Al (space group Fm3̄m), in biaxial tension in (100), equal strains in the plane, free along its normal by r2SCAN -> average in-plane true stress at 9.5% biaxial strain 7.39 GPa, average in-plane true stress at 10% biaxial strain 6.83 GPa
a-SiO₂ (4.1 OH/nm²), reaction toluidine → C7H8N* + H* (by N-H scission, opening one of the surface's Si-O bonds; toluidine = p-toluidine), 1.45 nm² cell by r2SCAN+rVV10 (remark: one patch of a glass that a learned potential made; the slab has a lower form) -> atoms-in-molecules (AIM) charge of the reacting Si atom at the transition state 3.31 e, atoms-in-molecules (AIM) charge of the reacting O atom at the transition state -1.54 e, atoms-in-molecules (AIM) charge of the reacting N atom at the transition state -1.46 e, atoms-in-molecules (AIM) charge of the reacting H atom at the transition state 0.59 e
one H2O molecule on free-standing graphene with a divacancy, dissociated and chemisorbed by r2SCAN+rVV10 (remark: bonds of the sheet break open; one such state, which may not be the lowest) -> centre-of-mass height above the mid-plane of the sheet 0.00 angstrom, lateral offset d_∥ of the centre of mass relative to the defect centre 0.62 angstrom, Bader charge of the molecule's atoms together -1.08 e, minimum molecule–sheet distance d(O_mol–C_sheet) 1.38 angstrom, minimum molecule–sheet distance d(H_mol–C_sheet) 1.07 angstrom, longest O-H distance between the molecule's formerly bonded atoms 2.050 Å
amorphous indium gallium zinc oxide with an atomic ratio of In:Ga:Zn = 5:1:6, O atom (neighbours Zn at 1.97 Å (which has 4 O), In at 2.15 Å (6 O), In at 2.17 Å (6 O); H at 2.26 Å; 2.26 Å from the defect) at interstitial H (charge 0; as H on metal; nearest metals Zn at 1.7 Å, In at 2.5 Å, Zn at 3.1 Å, In at 3.1 Å and In at 3.3 Å) by r2SCAN (remark: a learned potential made the glass; the structure isn't a minimum in HSE06; this form is never the stable one in HSE06) -> ¹⁷O a_iso -52.0 MHz, ¹⁷O hyperfine principal value (smallest in magnitude) -12.0 MHz, intermediate-magnitude principal value of the ¹⁷O hyperfine tensor -13.0 MHz, principal ¹⁷O hyperfine coupling constant of largest magnitude -129 MHz
an isolated pair of neutral Al and Os atoms, lowest electronic state found, spin-unrestricted by scalar-relativistic r2SCAN -> ⟨S²⟩ at 1.2 Å 0.76, ⟨S²⟩ at 1.3 Å 0.76, ⟨S²⟩ at 1.4 Å 1.25, ⟨S²⟩ at 1.5 Å 1.21, ⟨S²⟩ at 1.6 Å 3.78, ⟨S²⟩ at 1.8 Å 3.83
AlTi₂N (space group P6₃/mmc), point defect Hᵢ, another low site, H next to 3 Ti and 3 Al and 1 N, 2.03 Å from the nearest ideal Ti site by r2SCAN+rVV10 on rescaled r2SCAN geometries (remark: not checked against measurements) -> energy relative to the most stable r2SCAN site (H with 1 Al and 3 Ti neighbors) excluding zero-point energy 0.02 eV
SiO₂ on pseudomorphic Si₀.₇₅Ge₀.₂₅(001) with the in-plane lattice constant of Si, Si dangling bond (backed by two Si and one Ge, a centre of the Pb family) near the interface, 0.9 Å into the Si0.75Ge0.25 from interface 1, total charge -1, reaction: Si-H + H in a bond of the channel → bare Si + H2 by HSE06 + transition-state theory with a kT/h prefactor (remark: one path at one site in one model; the bonds that change differ from those named; the products have a lower arrangement; this method missed its lab check) -> log10 of the reverse-reaction rate per second with zero-point vibrational energy correction, 125 °C 4.0, log10 of the reverse-reaction rate per second with zero-point vibrational energy correction, 400 °C 7.9
O-vacancy defect near the interface of an amorphous ZrO₂ film on amorphous SiO₂, 3.1 Å into the amorphous SiO2 from interface 1, at a site bonded to 2 Si by HSE06 (remark: one site in one model; a metastable level; this method missed its lab check) -> ε(+1/0) − E_VBM, a-SiO₂ 3.15 eV, CTL (+1/0) depth below the a-SiO₂ CBM 4.33 eV
7 at.% F-doped silica glass (SiOF) modeled as Si₃₆F₈O₆₈, one NH3 molecule, at one cell's bottleneck, centred 2.26 Å from the nearest atom of the undisturbed glass, closest contact H to O 2.19 Å, at the transition state by r2SCAN+rVV10 (remark: the glass is a bond-switching model; a lower path may be missing) -> harmonic wavenumber ν̃ of the 7th highest guest mode in a rigid glass matrix 610 cm-1, harmonic wavenumber ν̃ of the 8th highest guest mode in a rigid glass matrix 480 cm-1, harmonic wavenumber ν̃ of the 9th highest guest mode in a rigid glass matrix 320 cm-1, harmonic wavenumber ν̃ of the 10th highest guest mode in a rigid glass matrix 290 cm-1, harmonic wavenumber ν̃ of the 11th highest guest mode in a rigid glass matrix 240 cm-1
amorphous indium gallium zinc oxide with an atomic ratio of In:Ga:Zn = 2:1:1, Ga atom (bonded to 5 O; to 4 O without the defect; 3.96 Å from the defect) at interstitial H (charge -1; as H on metal; nearest metals In at 1.8 Å, Zn at 1.9 Å, Zn at 1.9 Å, Zn at 2.3 Å and Ga at 3.2 Å) by LAK on r2SCAN geometries (remark: such values missed their lab check; a learned potential made the glass; usually not the lowest form at this charge; the sign means little, as η is near 1) -> gallium-71 quadrupolar coupling C_Q -18.9 MHz
ZnInGaO4 (space group R3m), Rh on In's site by DD-RSH-CAM (remark: a further charge may be stable) -> lowest charge state that is stable 0.00 e
Mo(110) (clean surface), reaction MoO2Cl2 → MoO2Cl* + Cl* at a full inhibitor layer of 1,3-dimethylimidazol-2-ylidene (bound by IMe → C5H7N2* + ½ H2; 2.6 per nm²), less one molecule per cell,, 1.54 nm² cell by optB88-vdW//r2SCAN+rVV10 (remark: not checked against measurements; its electronic state is in doubt) -> energy change of reaction from isolated reactants to adsorbed products -4.24 eV
pair of neutral He and Si atoms in vacuum, lowest electronic state found, head-on collision, by centre-of-mass energy by scalar-relativistic CCSD(T) (remark: not checked against measurements) -> minimum internuclear distance at a collision energy of 1000 eV 0.1648 angstrom, minimum internuclear distance at a collision energy of 3000 eV 0.0822 angstrom
the reaction chd* → cyclo[CH2CHCHCHCHCH]* + H* on Ni(111), chd: 1,3-cyclohexadiene by rev-vdW-DF2 (remark: not checked against measurements) -> energy of reaction with all species adsorbed separately -0.55 eV
PO(OMe)3 adsorbed on bare Cu(111), coverage 1.14 per nm², intact by vdW-DF2 (remark: the same calculation in r2SCAN+rVV10 missed its lab check) -> energy of adsorption, negative when adsorption is favorable -0.64 eV
ligand-dissociation step Rh(cyclo[CH₂CH₂CHCHCH₂CHCHCH])* ⟶ Rh* + cyclo[CH₂CH₂CHCHCH₂CHCHCH]* at the Rh(211) surface by rev-vdW-DF2 (remark: the barrier may be too low, as DFT didn't follow the whole path; DFT didn't follow the whole path) -> Rh–C distance in the transition state, breaking bond 2.87 angstrom, abs(ν_imag) at the TS, rigid slab 46 cm-1, total net Bader charge of the adsorbed species in the TS geometry -0.10 e, ZPE correction to the forward barrier 0.00 eV
amorphous Ga-Zn oxide (Ga:Zn = 5:1), O atom (neighbours Ga at 1.86 Å (which has 4 O), Ga at 1.88 Å (4 O), Zn at 1.97 Å (4 O); H at 2.27 Å; 2.27 Å from the defect) at interstitial H (charge 0; as H on metal; nearest metals Zn at 1.8 Å, Zn at 2.3 Å, Ga at 2.5 Å, Ga at 2.9 Å and Ga at 3.1 Å) by LAK on r2SCAN geometries (remark: a learned potential made the glass; this form is never the stable one in HSE06) -> s contribution to the local spin moment in the PAW sphere 0.006 electrons, p spin population ρ_p inside the atom's PAW sphere 0.104 electrons
native oxide of tungsten, modeled as amorphous WO₃ with 4.1 OH per nm², MoOF4 adsorbed, 1.46 nm² cell, gas at 10 Pa by transition-state theory on r2SCAN+rVV10 (remark: not checked against measurements; one patch of a glass that a learned potential made) -> log10 θ_mol,eq (fractional, non-reactive) at 250 °C -4.0
gaseous PtBr3 by ωB97M-V//PBE0-D3(BJ) -> multiplicity (2S + 1) of the ground state 2
rocksalt MgO with 4 Mg replaced by Be in a supercell of 16 formula units, lowest arrangement found, stress-free, space group Pmn21, pseudocubic axes a ≤ b ≤ c, single domain at 0 K and fixed strain by LDA (remark: the same calculation in r2SCAN+rVV10 missed its lab check; r2SCAN+rVV10 misses the rise in permittivity seen in real (Be,Mg)O films) -> average total (electronic + ionic) dielectric constant 8.54, ε_s along a 8.50, static dielectric constant along b 8.50, c-axis static dielectric constant 8.62
TiSi (space group Pnma), free-standing 0.18 nm thick (010) film, 1 atomic layer, 300 K, current along [100] by r2SCAN (remark: not checked against measurements; partly reconstructed from the ideal cut; magnetic here, unlike the bulk, perhaps spuriously; functionals differ widely on its moments) -> ballistic Landauer conductance per unit width at μ − E_F = -0.2 eV 0.701 G₀/nm, ballistic Landauer conductance per unit width at μ − E_F = -0.1 eV 0.384 G₀/nm, ballistic Landauer conductance per unit width at μ − E_F = +0.1 eV 0.327 G₀/nm, ballistic Landauer conductance per unit width at μ − E_F = +0.2 eV 1.44 G₀/nm
reaction [RuOF₄(HF)] + HF ⇌ [RuF₆(H₂O)] in aqueous solution by r2SCAN-D4/SMD//B3LYP-D4 with no outer waters (remark: not checked against measurements, and ωB97M-V/SMD's mean absolute error on binding constants is 8.1 log units) -> log K_eq at 25 °C -18.8
rock-salt TiC (space group Fm3̄m), vanadium atom occupying a Ti lattice site by PBEsol (remark: not checked against measurements) -> principal value of the isotropic elastic dipole tensor, P (positive = expansive) -4.5 eV
alpha-Al2O3 (space group R-3c), interstitial Fe, charge 0, spin 1, about S6 symmetry, nucleus: Fe with 2 Al at 2.13 Å and 6 O at 2.13 Å, part of the defect and with the most spin by HSE06 (remark: transition-metal guests' couplings missed their lab check; the orbital term is left out, and may be large) -> principal component of the ⁵⁷Fe hyperfine tensor (smallest in absolute value) -28.1 MHz, principal value of A(⁵⁷Fe) with the middle absolute value -28.1 MHz, largest-magnitude principal value of the ⁵⁷Fe hyperfine tensor -39.5 MHz, core spin-polarisation part of the isotropic HFCC a_iso of ⁵⁷Fe -30.7 MHz
gas-phase reaction POCl3 + HF → POFCl2 + HCl by PBE0-D3(BJ) (remark: not checked against measurements; the barrier from the reactants' complex may be much higher) -> one-step enthalpic barrier at 298 K, measured from the isolated reactants 187.5 kJ/mol, ΔS‡ (298 K, 1 bar), one step, relative to separated reactants -129 J/(mol K)
gaseous Si(NMe2)(OH), name: (dimethylamido)(hydroxo)silicon by binary-encounter-Bethe (BEB) theory on Hartree-Fock orbitals with an ωB97M-V threshold (remark: not checked against measurements) -> electron-impact ionisation rate coefficient for Maxwellian electrons at kT = 2 eV 4.6e-16 m³/s, electron-impact ionisation rate coefficient for Maxwellian electrons at kT = 3 eV 3.1e-15 m³/s, electron-impact ionisation rate coefficient for Maxwellian electrons at kT = 5 eV 1.8e-14 m³/s, electron-impact ionisation rate coefficient for Maxwellian electrons at kT = 10 eV 8.7e-14 m³/s
gas-phase dissociative ionization e⁻ + SiH3(nPr) → SiH2(nPr)⁺ + H + 2 e⁻ by PBE0-D3(BJ)//ωB97X-D3(BJ) (remark: not checked against measurements) -> thermochemical reaction threshold ΔE(0 K) 10.67 eV
Ru(0001)-(1×1)-H with H in all fcc hollows, surface Ru atom (bonded to 2 H and 9 Ru, and to C of the adsorbate; level with the adsorbate-free surface's top heavy atom; one of 3 alike) beside intact adsorbed CH2, coverage 0.99 per nm² by PBEsol ΔSCF on r2SCAN+rVV10 geometries (remark: a bond of the surface opens) -> binding energy of the Ru 3d5/2 photoemission line (zero at the Fermi level, calibrated using one measured line) 279.91 eV, XPS chemical shift of Ru 3d5/2 from the substrate component -0.08 eV
the reaction HN(CH3)2* → N(CH3)2* + H* on Si-terminated CoSi2(111) by rev-vdW-DF2 (remark: not checked against measurements) -> energy of reaction with all species adsorbed separately -0.05 eV
Pb2ZrTiO6 (space group R3m), interstitial Ta, with the pure elements as reservoirs by rev-vdW-DF2 with HSE06 band edges (remark: a lower state may be missing; the guest may have taken a host atom's site; an unsure finite-size correction; not checked against measurements) -> midgap formation energy -1.95 eV, favoured charge state with the Fermi energy at the middle of the band gap 5 e
OH-terminated m-ZrO₂(1̄11) (4.5 bridging OH nm⁻²), O atom (in C7H12HfNO; bonded to H and Hf, and to Zr of the surface; accepting an H bond from O) of the adsorbed product of the step O-Hf(C5H5)(NMe2)2* + H2O → O-Hf(C5H5)(NMe2)(OH)* + HNMe2 (earlier: HfCp(NMe2)3 binds at O-H and loses NMe2 as HNMe2), coverage 0.75 per nm² by PBEsol ΔSCF on r2SCAN+rVV10 geometries (remark: not checked against measurements; the product may have lower forms) -> O 1s core-level shift with respect to O bound to 2 H atoms in gaseous H₂O -3.14 eV
gaseous RhH(CO)4, name: tetracarbonylhydridorhodium by binary-encounter-Bethe (BEB) theory on Hartree-Fock orbitals with an ωB97M-V threshold (remark: not checked against measurements; Hartree-Fock's electronic state may differ from DFT's) -> total electron-impact ionization cross section at the peak 15.4 Å², E(σ_max) for electron-impact ionization 94 eV